First-principles data

At the DD-r2SCAN level, a substitutional Rh impurity at the Ge site (Rh_Ge) in tetragonal germanium dioxide (spin state with total moment 2 μB for defect charge +1 and 1 μB for defect charge 0) (remark: such values missed their lab check) shows a relaxation energy (charge +1, from the geometry of charge 0) of 0.71 eV, a Huang Rhys factor (charge +1, from the geometry of charge 0) of 9.6, an effective phonon energy (charge +1, along the +1/0 configuration coordinate) of 64 meV, a relaxation energy (charge 0, from the geometry of charge +1) of 0.73 eV, a Huang Rhys factor (charge 0, from the geometry of charge +1) of 9.8 and an effective phonon energy (charge 0, along the +1/0 configuration coordinate) of 66 meV.